Crystal	Symmetry	Case	Theory	Result
Hf3Os2Pt7	P4/mmm, No. 123	-	r²SCAN	density ρ 19.88 g/cm³; cohesive energy per atom 7.18 eV atom⁻¹; D(E_F) 0.43 per eV per atom
CaSc2ZrN4	I4/mmm, No. 139	-	HSE06	calculated E_g (direct) 0.85 eV
BAsH2	P2_13, No. 198	-	r²SCAN	E_form 0.0 eV atom⁻¹
RbC6F	P-3m1, No. 164	-	r2SCAN+rVV10	cell volume per atom 13 Å3/atom
NaLi2MoF6	R3, No. 146	start: HSE06	G0W0@HSE06	HSE06+G0W0 band gap 7.34 eV; minimum spin-conserving direct band gap (HSE06+G0W0) 7.73 eV; splitting between majority- and minority-spin conduction band edges in HSE06-based G0W0 0.35 eV; exchange splitting of the valence band maximum from G0W0 on top of HSE06 4.76 eV
Os2MnSn	Fm-3m, No. 225	-	r²SCAN	total magnetic moment per atom 0.0 Bohr magnetons per atom
YbMgGe	Pnma, No. 62	-	r²SCAN	density ρ 6.70 g/cm³; energy relative to competing phases 10 meV per atom; cohesive energy per atom 3.20 eV atom⁻¹; D(E_F) 0.69 per eV per atom
Y2Ni2In	Immm, No. 71	-	r²SCAN	E_form -0.5 eV atom⁻¹
ScRh4Al8	I4/mmm, No. 139	-	PBE	total magnetic moment per atom 0.0 Bohr magnetons per atom
KBaFeH7	P-4, No. 81	nonmagnetic calculation	r²SCAN	calculated E_g 1.9 eV
Mn2Fe4As3	Amm2, No. 38	-	PBE	E_form -0.1 eV atom⁻¹
MgBe2P2	P-3m1, No. 164	-	LAK	total magnetic moment per atom 0.0 Bohr magnetons per atom